Computed values

At the r2SCAN+rVV10 level, the (021) surface of γ-S [P2/c] shows an E$_{surf}$ of 0.14 J/m².
At the r²SCAN level, NiSmC$_2$ [Amm2, #38] shows a ρ(300 K) of 65.1 micro-ohm cm.